DFT results

the reaction Al(CH3CH(CH2)CH3)3F* → Al(CH3CH(CH2)CH3)2F* + CH3CH(CH2)CH3* on Al-terminated Al3Ta(110) was studied in harmonic transition-state theory on rev-vdW-DF2 (remark: this method missed its lab check on barriers; the barrier may be too low, as DFT didn't follow the whole path), where its log10 of the forward rate constant in s⁻¹ (200 °C) equals 5.7, its log10 of the forward rate constant in s⁻¹ (300 °C) equals 6.9, its log10 of the forward rate constant in s⁻¹ (400 °C) equals 7.7 and its log10 of the backward rate constant in s⁻¹ (300 °C, per site at unit coverages) equals 3.3. Ti(NMe2)4 adsorbed on Si(100)-(2×1), with one OH and one H on each dimer, and every OH on the same side of the row (non-dissociative adsorption, θ = 0.85 nm⁻²) was studied in r²SCAN+rVV10, where its deformation energy of the surface equals 0.32 eV, its deformation energy of the adsorbate equals 0.23 eV, its interaction energy of the deformed adsorbate and surface equals -1.48 eV and its nonlocal dispersion term of the adsorption energy equals -0.60 eV. Within r²SCAN ΔSCF on r²SCAN+rVV10 geometries, a Hf atom (in C2H7HfO3; bonded to 3 O, and to 2 O of the surface) of the adsorbed product of the step O-Hf(OMe)3* + H2O → O-Hf(OH)(OMe)2* + MeOH (earlier: Hf(OMe)4 monomer binds at O-H and loses OMe as MeOH) on OH-terminated m-HfO<sub>2</sub>(-111) (terminal OH: 2.3 nm⁻², bridging OH: 2.3 nm⁻²) (0.76 nm⁻² coverage) (remark: its lab check passed, but had no case like this; the product may have lower forms; less sure for a transition metal in a compound) is found to have a core-level Hf 4f7/2 binding-energy shift (relative to the substrate's own line) of 0.15 eV, an initial-state part of the Hf 4f7/2 shift (relative to the substrate's own line) of -0.31 eV and a final-state (screening) part of the Hf 4f7/2 shift (relative to the substrate's own line) of 0.46 eV. Within ωB97M-V//PBE0-D3(BJ), gaseous PI is found to have a ground-state spin multiplicity of 3. wurtzite GaN with Ca on 16.7% of the cation sites and Ti on 16.7% of the cation sites ((0001) film at +2% biaxial strain, one quasi-random Ga32Ca8Ti8N48 cell, single domain) was studied in LDA (remark: the same calculation in r2SCAN+rVV10 missed its lab check), where its piezoelectric constant d33,f of a clamped film (along its normal) equals 7.93 pm/V. KZrS<sub>2</sub> in R-3m, rhombohedral (r2SCAN-relaxed structure) was studied in LAK (remark: the lattice has imaginary phonons at 295 K in one or more functionals), where its product ρλ of resistivity and mean free path (constant mean free path, along a) equals 13.8 ×10⁻¹⁶ Ω m², its product ρλ of resistivity and mean free path (constant mean free path, along c) equals 210 ×10⁻¹⁶ Ω m² and its product ρλ of resistivity and mean free path (constant mean free path, from the conductivity's mean over directions) equals 20.0 ×10⁻¹⁶ Ω m². 2H-WSe2 (P63/mmc) with As on 6.25% of the Se sites (2.0×10²¹ cm⁻³) (bulk layered crystal, periodic array of neutral dopants, at the undoped r2SCAN+rVV10 lattice, no spin-orbit coupling) was studied in HSE06 on r²SCAN+rVV10 geometries (remark: this method missed its lab check), where its computed change in the band gap (undoped host with as many holes in jellium) equals -0.036 eV. Within r²SCAN+rVV10, an O atom (bonded to H and C, and to Ru of the surface) of intact adsorbed acetic acid on bare RuAl(110) (coverage 1.00 per nm²) is found to have a bond length O-H of 0.97 Å, a bond length O-C of 1.44 Å, a bond length O-Ru (to the surface) of 2.25 Å and a height above the adsorbate-free surface's top heavy atom of 2.2 Å. Within scalar-relativistic PBE0, an isolated pair of neutral Fe and Rb atoms (lowest electronic state found, head-on collision, by centre-of-mass energy) (remark: not checked against measurements) is found to have a distance of closest approach (at 1 eV) of 2.137 Å, a distance of closest approach (at 3 eV) of 1.868 Å, a distance of closest approach (at 10 eV) of 1.558 Å, a distance of closest approach (at 30 eV) of 1.293 Å, a distance of closest approach (at 100 eV) of 1.023 Å and a distance of closest approach (at 300 eV) of 0.802 Å. Within transition-state theory on rev-vdW-DF2//r²SCAN+rVV10 (no better than guessing on published processes), the initial uptake of Mo(CO)6 after the inhibitor methanesulfonic acid (100 Pa; a full layer wherever it stays) on bare Mo(110) versus amorphous Si3N4 with 4.3 NH2 and 4.3 NH per nm² (precursor at 10 Pa) (remark: this method missed its lab check on sticking probabilities; first steps on ideal surfaces, not a film's selectivity; one patch of a glass that a learned potential made; the slab has a lower form; this approach missed its lab check on selectivity; uptake on Mo(110) may be too low; uptake on Si3N4 may be too high) is found to have a log10 of the uptake rate on Mo(110) over that on Si3N4 (150 °C) of -5.0, a log10 of the uptake rate on Mo(110) over that on Si3N4 (250 °C) of -4.8 and a log10 of the uptake rate on Mo(110) over that on Si3N4 (350 °C) of -4.7. gaseous SbCl2(OMe) (name: dichloro(methoxo)antimony) was studied in binary-encounter-Bethe (BEB) theory on Hartree-Fock orbitals with an ωB97M-V threshold (remark: not checked against measurements), where its total electron-impact ionization cross section at 12 eV equals 0.209 Å², its total electron-impact ionization cross section at 15 eV equals 1.62 Å², its total electron-impact ionization cross section at 20 eV equals 4.80 Å², its total electron-impact ionization cross section at 30 eV equals 9.36 Å², its total electron-impact ionization cross section at 50 eV equals 13.1 Å² and its total electron-impact ionization cross section at 70 eV equals 13.9 Å². Within LAK on r²SCAN geometries, Ge (Fd-3m) with Ga on 0.463% of the Ge sites (2.0×10²⁰ cm⁻³) (periodic array of neutral dopants, at the undoped r2SCAN lattice, no spin-orbit coupling, conduction band edge taken at L) (remark: the same calculation in HSE06 missed its lab check) is found to have a computed change in the band gap on doping (between the host-like band edges) of -0.015 eV. Hf(HI)(NH)I<sub>3</sub> on the Hf/N-terminated (100) surface of HfN was studied in rev-vdW-DF2 (remark: the program warned about an electronic state; some starts fell apart, so it may be short-lived), where its net Bader charge on the adsorbate equals -1.09 e, its work function change on adsorption (one adsorbate per 1.03 nm²) equals 0.41 eV and its highest harmonic wavenumber of the adsorbate equals 3419 cm-1. O vacancy in the vicinity of the a-InGaZnO<sub>4</sub>/a-SiO<sub>2</sub> interface (d = 1.6 Å from interface 1 into a-SiO<sub>2</sub>, first shell 2 Si / 1 Zn) was studied in HISS (remark: one site in one model; a nearby site is lower; a lower state of another sort isn't counted; the same calculation in HSE06 missed its lab check), where its effective correlation energy U (charge +1) equals -3.93 eV. Within scalar-relativistic CCSD(T), an isolated system of one neutral ruthenium atom and one neutral xenon atom (head-on impact, CM-frame energies, lowest electronic state obtained) (remark: not checked against measurements) is found to have a distance of closest approach (at 3000 eV) of 0.518 Å. The Ga<sub>Al</sub>–H<sub>i</sub> complex in AlN (q = +1) was studied in r2SCAN (remark: such values missed their lab check, which had only other elements), where its initial-state Al 2p binding-energy shift from the perfect crystal (mean over 2 atoms 2.5 Å from the defect's centre) equals 0.38 eV, its initial-state Al 2p binding-energy shift from the perfect crystal (one atom 2.8 Å from the defect's centre) equals 0.95 eV, its initial-state Al 2p binding-energy shift from the perfect crystal (mean over 4 atoms 4.0 Å from the defect's centre) equals 0.27 eV, its initial-state Al 2p binding-energy shift from the perfect crystal (one atom 4.5 Å from the defect's centre) equals 0.65 eV, its initial-state Al 2p binding-energy shift from the perfect crystal (one atom 5.0 Å from the defect's centre) equals 0.64 eV and its initial-state Al 2p binding-energy shift from the perfect crystal (one atom 5.1 Å from the defect's centre) equals 0.63 eV. Within r²SCAN+rVV10, an O atom (bonded to N and Si of the surface; accepting 2 H bonds from N) of reacted atomic O (turned into H2NO (with NH2 from the slab, on Si)) on NH<sub>2</sub>- and NH-covered beta-phase Si<sub>3</sub>N<sub>4</sub>(10-10) (4.5 and 4.5 per nm², respectively) (0.76 nm⁻² coverage) (remark: other products may be lower) is found to have a bond length O-N (to the surface) of 1.46 Å, a bond length O-Si (to the surface) of 1.67 Å, a shortest hydrogen-bond length from H to its acceptor (accepted from N) of 2.15 Å and a height above the adsorbate-free surface's top heavy atom of -0.1 Å. AlCl3 on the chlorinated rutile TiO2(110) surface carrying 2.6 terminal and 2.6 bridging Cl atoms per nm² (molecularly adsorbed at 0.87 per nm²) was studied in rev-vdW-DF2//r²SCAN+rVV10 (remark: not checked against measurements; depends on the slab's thickness), where its adsorption energy (against half a free Al2Cl6 molecule) equals -0.89 eV. A Ga atom (bonded to 4 O at 1.78 to 2.01 Å) in InGaZnO<sub>4</sub> quenched into the amorphous state at 270 K ps⁻¹ (defect-free, melt-quenched sample 1) was studied in r2SCAN (remark: such values missed their lab check; a learned potential made the glass), where its quadrupole coupling C_Q of ⁷¹Ga equals 35.7 MHz and its field-gradient asymmetry η equals 0.13. The γ-line for a rigid shift of 1/2[1-10] on the (111) plane of NbC in Fm-3m, cubic was studied in r2SCAN, where its slip vector length equals 3.169 Å. gaseous TiCpCl2⁻ (triplet, anion of: dichloro(cyclopentadienyl)titanium) was studied in ωB97M-V//ωB97X-D3(BJ) (remark: the singlet is spin-contaminated, so the true gap is probably about twice this), where its electronic energy of the singlet relative to the triplet equals 0.30 eV. V<sub>Ge</sub> in tetragonal GeO<sub>2</sub> (charge -2, spin 1, about Ci symmetry, nucleus: O with 2 Ge at 1.90 Å, with the most spin, mean of 2 alike) was studied in r²SCAN on HSE06 geometries (remark: in a test radical the isotropic part was over 25% off the all-electron value), where its isotropic ¹⁷O hyperfine coupling a equals -51.0 MHz and its axial ¹⁷O hyperfine coupling b (A∥ = a + 2b) equals -61.1 MHz. Within DD-PBE0 on HSE06 geometries, Fe on Ga's site next to interstitial H in β-Ga2O3 in C2/m (charge +1, spin 5/2, on the Ga site with 6 O at a mean 2.00 Å, about Cs symmetry, nucleus: O with 2 Ga at 1.84 to 1.96 Å and 1 Fe at 1.92 Å, 1.92 Å from the atom with the most spin, mean of 2 alike) is found to have an isotropic ¹⁷O hyperfine coupling a of -13.7 MHz, an axial ¹⁷O hyperfine coupling b (A∥ = a + 2b) of -2.20 MHz, a quadrupole coupling eQVzz/h of ¹⁷O of 4.11 MHz and a net spin on the atom (in its Voronoi cell) of 0.155 electrons. Within BEEF-vdW on rescaled rev-vdW-DF2 geometries, Mg in place of one Co atom 4.0 Å below the ferromagnetic Co(0001) surface (remark: the same calculation in rev-vdW-DF2 missed its lab check on pure metals) is found to have a substitution energy (Mg taken from solid Mg, Co returned to ferromagnetic solid Co) of 0.72 eV.